Computed values

| Formula | Space group | System | Functional | Remark | Result |
|---|---|---|---|---|---|
| SnGe2SiO8 | Cmmm | uniaxial strain ε = -1% along [100] | DFT-PBEsol | - | strain energy 1.413 meV/atom; axial stress under uniaxial loading (tensile positive) -4.204 GPa |
| Zn5S3SeTe | R3m | -3.6% equibiaxial strain in (0001) | Stillinger-Weber (force field) | - | strain energy 34.58 meV/atom; average in-plane normal stress (+ tensile, − compressive) -6.667 GPa |
| Ir5Sn7 | I4mm | -1.5% equibiaxial strain in (001) | PET-OMAD-S (machine-learned potential) | - | strain energy 8.401 meV/atom; average in-plane normal stress (+ tensile, − compressive) -4.744 GPa |
| HfTa2ZrSi4 | Pmm2 | +2% biaxial strain in the (001) plane, other dimensions held | DFT (r2SCAN) | doubtful | strain energy 14.96 meV/atom |
| InGa2N3 | Cm | -2% biaxial strain in the (001) plane | DFT-PBEsol | - | strain energy 9.932 meV/atom; average in-plane normal stress (+ tensile, − compressive) -6.009 GPa |
| ZrPdNi2Si4 | Pm | +1.5% equibiaxial strain in (001) | PET-OMat-S (machine-learned potential) | - | strain energy 3.084 meV/atom; average in-plane normal stress (+ tensile, − compressive) 2.178 GPa |
| PbIrPAs | P3m1 | +2% biaxial strain in the (0001) plane | PET-OMat-S (machine-learned potential) | - | strain energy 2.831 meV/atom; average in-plane normal stress (+ tensile, − compressive) 0.987 GPa |
| Mg2CdO3 | C2/m | +1.5% equibiaxial strain in (100) | DFT (LDA) | - | strain energy 4.409 meV/atom; average in-plane normal stress (+ tensile, − compressive) 4.390 GPa |
| Ge5Si3 | Cm | +4.5% uniaxial strain along [100] | PET-MAD-S 1.6 (machine-learned potential) | - | strain energy 16.80 meV/atom; axial stress under uniaxial loading (tensile positive) 5.566 GPa |
| InGaSb2 | Cm | +2.4% equibiaxial strain in (100) | PET-OMAD-S (machine-learned potential) | - | strain energy 10.17 meV/atom; average in-plane normal stress (+ tensile, − compressive) 2.074 GPa |
| AuAlSe2 | - | sheet, +1.5% biaxial strain in its plane | DFT-PBE | - | strain energy 2.670 meV/atom; mean in-plane stress (σxx + σyy)/2 (negative in compression) 0.664 N/m |
| Sc2InGaN4 | P2_1/m | -2.4% equibiaxial strain in (001) | PET-OMat-S (machine-learned potential) | - | strain energy 17.95 meV/atom; average in-plane normal stress (+ tensile, − compressive) -10.88 GPa |